Computed values

Calculations on trigonal GaSrGe in P3m1 with DFT (PBEsol) yield an ω_log of 6.2 meV, a λL (clean limit) of 75 nm, a coherence length ξ of the defect-free superconductor of 38 nm, a superconducting gap anisotropy on the Fermi surface of 35 % and a product λ⟨ω²⟩ of EPC constant and mean square phonon frequency of 112 meV².

Calculations on Sc2TcSi in Fm-3m with DFT (PBEsol) yield an ω_log of 16.8 meV, a λL (clean limit) of 49 nm, a coherence length ξ of the defect-free superconductor of 3420 nm and a product λ⟨ω²⟩ of EPC constant and mean square phonon frequency of 177 meV².

Calculations on TiMo in Pm-3m with DFT (PBEsol) yield an ω_log of 11.6 meV, a λL (clean limit) of 38 nm, a coherence length ξ of the defect-free superconductor of 9 nm, a superconducting gap anisotropy on the Fermi surface of 19 % and a product λ⟨ω²⟩ of EPC constant and mean square phonon frequency of 520 meV².

Calculations on cubic lanthanum hexaboride (LaB6) in Pm-3m with DFT (PBEsol) yield an ω_log of 28.2 meV and a product λ⟨ω²⟩ of EPC constant and mean square phonon frequency of 739 meV².

With r2SCAN meta-GGA, we obtain for hexagonal Be3Ru in P63/mmc an ω_log of 18.3 meV, a clean-limit London penetration depth (r2SCAN) of 45 nm, a clean-limit coherence length (r2SCAN) of 86 nm, a spread of SC gap Δ(k) over the FS, r2SCAN of 34 % and a λ⟨ω²⟩ (r2SCAN) of 751 meV².

With DFT (PBEsol), we obtain for Ag5AlO2 in P-3m1 an ω_log of 14.6 meV and a product λ⟨ω²⟩ of EPC constant and mean square phonon frequency of 69 meV².

Calculations on orthorhombic AlZnTi in Cmmm with DFT (PBEsol) yield an ω_log of 24.5 meV and a product λ⟨ω²⟩ of EPC constant and mean square phonon frequency of 178 meV².

With DFT (PBEsol), we obtain for NaCl-type thorium monoselenide an ω_log of 6.0 meV and a product λ⟨ω²⟩ of EPC constant and mean square phonon frequency of 38 meV².

With DFT (PBEsol), we obtain for hexagonal palladium hydride (PdH) in P63mc an ω_log of 29.1 meV, a λL (clean limit) of 38 nm, a coherence length ξ of the defect-free superconductor of 157 nm, a superconducting gap anisotropy on the Fermi surface of 76 % and a product λ⟨ω²⟩ of EPC constant and mean square phonon frequency of 1501 meV².

With DFT (PBEsol), we obtain for cubic RuTiLiGe in F-43m an ω_log of 20.2 meV, a λL (clean limit) of 69 nm, a coherence length ξ of the defect-free superconductor of 12 nm, a superconducting gap anisotropy on the Fermi surface of 41 %, a product λ⟨ω²⟩ of EPC constant and mean square phonon frequency of 524 meV² and a μ₀H_c(0 K) of 286 mT.

Calculations on Mo5Re3 in Im-3m with DFT (PBEsol) yield an ω_log of 15.8 meV, a λL (clean limit) of 34 nm, a coherence length ξ of the defect-free superconductor of 24 nm, a superconducting gap anisotropy on the Fermi surface of 36 % and a product λ⟨ω²⟩ of EPC constant and mean square phonon frequency of 379 meV².

With DFT (PBEsol), we obtain for cubic Tl3Ca in Pm-3m an ω_log of 6.2 meV, a λL (clean limit) of 35 nm, a coherence length ξ of the defect-free superconductor of 439 nm, a superconducting gap anisotropy on the Fermi surface of 15 % and a product λ⟨ω²⟩ of EPC constant and mean square phonon frequency of 46 meV².